Computed values

an isolated slab with 2 metal-atom layers built from bulk non-polar Pbcn Hf0.5Zr0.5O2 in the (100) orientation (clean slab, Hf and Zr on alternating planes, indexed to a 4.9 × 5.7 × 5.2 Å bulk cell) was studied in r²SCAN+rVV10 (remark: not checked against measurements; the film left that phase as it relaxed, and what it became depends on the search), where its surface excess energy per unit area relative to the parent crystal, averaged over both sides equals 1.533 J/m^2, its ΔE vs. bulk monoclinic (P21/c) equals 1551.4 meV per cation and its magnitude of the vacuum potential step across the slab equals 0.00 eV.

a free-standing (001) film of 6 cation layers cut from polar orthorhombic (Pca21) HfO2 (polar axis c, 1×2 cell, with 1 × (F⁻ added on the positive face and O replaced by F on the negative face) per 52 Å² cell) was studied in one-shot HSE06 on r²SCAN+rVV10 orbitals and geometries (remark: not checked against measurements; includes the effect of the field from its faces' net charge), where its slab excess energy over the bulk crystal and isolated HF and H2O at 0 K, divided by the combined area of both faces equals 1.435 J/m^2 and its energy measured from bulk monoclinic (P21/c) and reservoirs of free HF and H2O at 0 K equals 462.9 meV per cation.

Within LDA on r²SCAN+rVV10 geometries, a slab model of the orthorhombic Pca21 ZrO2 (001) surface (free-standing, 2 cation layers) (c is the polar axis, 2 O per 27 Å² exchanged for F on each surface (2 F per O), faces assigned from the as-cleaved polarization) (remark: not checked against measurements; the film left that phase as it relaxed, and what it became depends on the search) is found to have a slab excess energy over the bulk crystal and isolated HF and H2O at 0 K, divided by the combined area of both faces of -1.496 J/m^2, an energy measured from bulk monoclinic (P21/c) and reservoirs of free HF and H2O at 0 K of -1206.2 meV per cation and a vacuum level step across the film (positive-polarization side minus negative-polarization side) of 0.00 eV.